Calculated properties

Crystal & Method & Remark & Activation enthalpy at 298 K relative to the separated reactants on the singlet surface [kJ mol⁻¹] \\
\hline
the gas-phase oxidative addition Pt(CH3)2(CO) + H2O → PtH(CH3)2(OH)(CO) & PW6B95-D3(BJ)//ωB97X-D3(BJ) & the same calculation in ωB97M-V missed its lab check on activation energies & 113.0 \\
reaction of Zr(NH$_2$)Cl$_3$ with NH$_3$ to form Zr(NH$_2$)$_2$Cl$_2$ and HCl in the gas phase & r²SCAN-D4//ωB97X-D3(BJ) & the same calculation in ωB97M-V missed its lab check on activation energies; the saddle lies below the separated products; a lower saddle may exist & 76.3 \\
bimolecular gas-phase exchange SiH$_3$I + BH$_3$ → SiH$_4$ + BH$_2$I & PBE0-D3(BJ)//ωB97X-D3(BJ) & not checked against measurements & 20.6 \\
the gas-phase oxidative addition Pt(CH3)2(CO)2 + GeH4 → PtH(GeH3)(CH3)2(CO)2 & r²SCAN-D4//ωB97X-D3(BJ) & the same calculation in ωB97M-V missed its lab check on activation energies & 77.9 \\
bimolecular gas-phase exchange GaHF$_2$ + SiH$_4$ → GaH$_2$F + SiH$_3$F & CCSD(T)//ωB97X-D3(BJ) & not checked against measurements; its basis overbinds saddles with such heavy atoms, so the barrier is probably too low & 22.8 \\
the gas-phase oxidative addition Ir(CH2CHCH2)(CO)3 + CH3CH2I → Ir(CH2CHCH2)(C2H5)I(CO)3 & PBE0-D3(BJ)//ωB97X-D3(BJ) & the same calculation in ωB97M-V missed its lab check on activation energies; backside and radical paths weren't searched & 161.5 \\
bimolecular gas-phase exchange In(C$_2$H$_5$)F$_2$ + Zn(C$_2$H$_5$)$_2$ → In(C$_2$H$_5$)$_2$F + Zn(C$_2$H$_5$)F & r²SCAN-D4//ωB97X-D3(BJ) & not checked against measurements; the saddle lies below the separated products & -59.0 \\
reaction of Ga(C$_2$H$_5$)$_3$ with CH$_3$SH to form Ga(C$_2$H$_5$)$_2$(CH$_3$S) and C$_2$H$_6$ in the gas phase & r²SCAN-D4//ωB97X-D3(BJ) & the same calculation in ωB97M-V missed its lab check on activation energies & 10.3 \\